Na2CsH3 (Immm)
functional: DFT-PBEsol
min. optical phonon freq. at Γ (imag. as negative): 78.62 1/cm
direction-averaged optical dielectric constant: 3.330
long-wavelength index of refraction (isotropic average): 1.825

MnCr2 (Cmcm), +1.6% biaxial strain in the (010) plane
functional: hybrid DFT (HSE06)
average volume per atom: 11.1 Å3/atom

ScHf2Zr2 (C2/m)
functional: DFT (r2SCAN)
E_form: 0.07 eV per atom

In3GaP4 (Pmn21)
functional: PET-OMAD-S (machine-learned potential)
remark: without LO-TO splitting
highest phonon wavenumber at q = 0 (without LO–TO splitting): 348 1/cm

NiYSb (P63/mmc), on the lattice of YNiAs
functional: TPSS
magnetic moment: 0.00 μB/atom

I4Br3F (Imm2)
functional: rVV10
average volume per atom: 34.7 Å3/atom

CsCl-type iron monoaluminide
functional: GW (G0W0 from PBEsol)
density of states within about 0.2 eV of the Fermi energy: 1.142 states/eV per atom
spin polarization near the Fermi level: -79.17 %

NaCsSeF6 (P312)
functional: r2SCAN+D3(BJ)-ATM
calculated band-gap energy: 4.86 eV

AlClBrI (P21/m)
functional: rVV10
remark: doubtful
m_h* (harmonic average over directions): 2.739 m_e

C2F6S (P21/m), at 4 GPa
functional: r2SCAN+D3(BJ)
distance from fluorine to the furthest atom in its first coordination sphere: 1.563 Å
dilatation ΔV/V: -16.98 %

Sr2CuS3 (Immm), on the lattice of Ba2CuS3
functional: hybrid DFT (HSE06)
remark: without LO-TO splitting
highest phonon wavenumber at q = 0 (without LO–TO splitting): 265 1/cm

ScAgSO5 (C2/c)
functional: DD-RSH-CAM
calculated band-gap energy: 6.16 eV

RhRuP (F-43m)
functional: BLYP
calculated band-gap energy: 0.00 eV

Rb2PdS2 (Immm), +1% uniaxial strain along [100]
functional: hybrid DFT (HSE06)
calculated band-gap energy: 2.24 eV

MoV4Zr (F-43m)
functional: DFT-PBEsol
min. optical phonon freq. at Γ (imag. as negative): 173.6 1/cm

Ba2Te2SeS3 (Fmm2)
functional: PET-OMAD-S (machine-learned potential)
remark: doubtful: the cell and its end members may not have kept one structure
formation energy referenced to the P4mm phases of BaTeSe2 and BaTeS2: 5.824 meV per atom

ScSbO4 (P21/c)
functional: r2SCAN+D3(BJ)
conduction-band effective mass: 0.48 m_e

AlWNbTi (P4mm), at 7.5 GPa
functional: PET-MAD-S 1.6 (machine-learned potential)
average volume per atom: 15.7 Å3/atom

Ag2Pt3Pd3 (P2/m)
functional: DFT (r2SCAN)
average volume per atom: 15.5 Å3/atom

PtV2S4Se2 (P3m1)
functional: r2SCAN+D3(BJ)
magnetic moment: 0.24 μB/atom

K6O2S (P-31m), at 3 GPa
functional: SG4
average volume per atom: 26.5 Å3/atom

ZnRhZr2 (Fm-3m)
functional: PET-OMAD-S (machine-learned potential)
average volume per atom: 17.6 Å3/atom

2H-CuYO2
functional: DFT (r2SCAN)
remark: without LO-TO splitting
highest phonon wavenumber at q = 0 (without LO–TO splitting): 737 1/cm

W2VTi (P4/mmm)
functional: SevenNet-l3i5 (machine-learned potential)
min. optical phonon freq. at Γ (imag. as negative): 107.2 1/cm

Ga2ZrLuLa (I-4m2)
functional: r2SCAN+SOC
average volume per atom: 24.8 Å3/atom

TlHF2 (R-3m), -1% uniaxial strain along [0001]
functional: HSE06+BSE
binding energy of the first direct exciton: 1.043 eV
optical gap (lowest bright exciton): 4.456 eV
n at 589 nm including e–h interaction: 1.816

ZnCoMn2 (P4mm), +0.75% biaxial strain in the (100) plane
functional: DFT (r2SCAN)
density of states within about 0.2 eV of the Fermi energy: 0.730 states/eV per atom
mean carrier speed at the Fermi energy: 2.728 10⁵ m/s
spin polarization near the Fermi level: -48.56 %
maximum site-projected spin moment: 3.981 μ_B
E(ε) − E(0): 0.625 meV per atom
mean in-plane stress (negative in compression): 0.926 GPa

Pb3Mg2S3Se2 (R-3m), +1% biaxial strain in the (10-10) plane
functional: DFT (r2SCAN)
E(ε) − E(0): 1.541 meV per atom
mean in-plane stress (negative in compression): 1.016 GPa

AlGa3Si2O10 (Pnn2)
functional: DFT (r2SCAN)
m_h* (harmonic average over directions): 3.710 m_e
highest Gamma-point phonon wavenumber of the calculated cell: 1083 1/cm
formation energy referenced to the Pnnm phases of Al2SiO5 and Ga2SiO5: 4.354 meV per atom

Al3Rh2Ti (P4/mmm), -0.75% biaxial strain in the (001) plane
functional: hybrid DFT (HSE06)
min. optical phonon freq. at Γ (imag. as negative): 118.4 1/cm

Pd2ZrYSb2 (P-3m1)
functional: DFT (r2SCAN)
E_form: -0.93 eV per atom

Sr2TlGa3P4 (Cm)
functional: hybrid DFT (HSE06)
average volume per atom: 23.6 Å3/atom